Computed values

Crystal	Space group	Theory	Result
Zr$_4$C$_2$As	Cmcm	r²SCAN	ρλ along the worst axis 47.4 ×10⁻¹⁶ Ω m²
Sc$_6$Pt$_5$Sn	P2/m	r²SCAN	L* (CIELAB colour) 70; CIE a* 7; CIELAB yellow-blue coordinate b* 16; C*$_{ab}$ 17
CsCrH2F6	C2/c	HSE	computed electronic band gap 5.28 eV
BaIn	Cmmm	r²SCAN	absorption cross section per unit volume of a small sphere in water from 400 to 700 nm 27 μm²/μm³; absorption cross section per unit volume of a small sphere in water from 700 to 1350 nm 6.9 μm²/μm³
KMo2O2Cl7	C2/c	r2SCAN+U+rVV10	depth of the opposite-spin VBM below the overall VBM 0.47 eV; absolute difference between majority- and minority-spin CBM energies 0.25 eV
Cu3MgV4O14	P1	r2SCAN+U	computed minimum direct energy gap 2.17 eV
ScCo$_4$Sb$_2$	P4$_2$/mnm	r2SCAN + SOC	orbital moment μ$_L$ of Co for spins parallel to the c axis 0.086 μB; m$_{orb}$(Co) for M ∥ a 0.070 μB
Hf$_2$TaNbC$_4$	P2/m	r²SCAN	unscreened plasma energy of the conduction electrons 6.00 eV; unscreened plasma energy (minimum over polarisation directions) 5.91 eV; energy of the lowest plasmon mode 22.35 eV; α$_s$ (opaque sample) 46 %; VLT (10 nm film) 55 %; width of the energy range where the principal components of Re ε differ in sign 0.00 eV